Simulation summary

compound, system, functional, remark, result
amorphous SiO2 with 4.1 OH/nm², "band of the Si-O stretch of OH bonded to Si (mixed with the motion of the slab's own bonds; the 3rd highest in wavenumber of 3 such; 2 modes per cell) at the reacting site after the step O-SiHCl2* + H2O → O-SiHCl(OH)* + HCl (earlier: SiHCl3 binds at O-H and loses Cl as HCl), simulation cell of 1.5 nm²", r2SCAN+rVV10, "such values missed their lab check in r2SCAN+rVV10; one small patch, and a learned potential made the glass; the product may have lower forms", "min. harmonic freq. in the band 908 1/cm; harmonic wavenumber of the highest mode in the band 941 1/cm; harmonic vibrational frequency for an electric field normal to the surface 911 1/cm; band position (harmonic, electric vector parallel to the surface) 922 1/cm"
"OH/H-terminated Si(100)-(2×1) (one of each per dimer, all OH on the same side of the dimer row)", "band of the Si-H stretch of SiH bonded to three Si (2 modes per cell) at the reacting site after the step O-H* + MoO2Cl2 → O-MoO2Cl* + HCl, simulation cell of 1.2 nm²", r2SCAN+rVV10, the product may have lower forms, min. harmonic freq. in the band 2169 1/cm; harmonic wavenumber of the highest mode in the band 2174 1/cm
"Ge(100)-(2×1), with one OH and one H on each dimer, and every OH on the same side of the row", "band of the umbrella of CH3 bonded to N (3 modes per cell) at the reacting site after the step O-H* + Hf(NEtMe)4 → O-Hf(NEtMe)3* + HNEtMe, 1.3 nm² cell", r2SCAN+rVV10, the product may have lower forms, min. harmonic freq. in the band 1434 1/cm; harmonic wavenumber of the highest mode in the band 1444 1/cm
β-Si3N4(0001) with NH2 and NH coverages of 6.0 and 6.0 nm⁻², "band of the scissor of NH2 bonded to Si (6 modes per cell) at the reacting site after the step N-H* + MoF6 → N-MoF5* + HF, simulation cell of 1.5 nm²", r2SCAN+rVV10, such values missed their lab check in r2SCAN+rVV10; the product may have lower forms, "min. harmonic freq. in the band 1534 1/cm; harmonic wavenumber of the highest mode in the band 1558 1/cm; harmonic vibrational frequency for an electric field normal to the surface 1555 1/cm; band position (harmonic, electric vector parallel to the surface) 1540 1/cm"